Calculations on a 2D form of PbGeCTe (biaxial strain ε_∥ = -2%) with SevenNet-0 (machine-learned potential) yield a strain energy per atom of 10.21 meV atom⁻¹ and an average in-plane stress σ_2D (+ tensile, − compressive) of -3.462 N/m.

With r²SCAN+rVV10, we obtain for ZrPdS4 (P2/m, No. 10) (biaxially strained by +2.4% in the (100) plane, cell otherwise fixed) a strain energy per atom of 10.94 meV atom⁻¹ and a direction-averaged in-plane stress σ_ip (positive for tension) of 3.405 GPa.

Calculations on ordered Ga0.5Al0.5N (P3m1, No. 156) ((0001) in-plane biaxial strain of -2.4%) with PET-OMat-S (machine-learned potential) yield a strain energy per atom of 18.32 meV atom⁻¹ and a direction-averaged in-plane stress σ_ip (positive for tension) of -11.34 GPa.

Calculations on cubic SrTiO3 (Pm-3m) (-1% biaxial strain in the (001) plane) with DFT (LDA) yield a strain energy per atom of 3.426 meV atom⁻¹ and a direction-averaged in-plane stress σ_ip (positive for tension) of -4.524 GPa.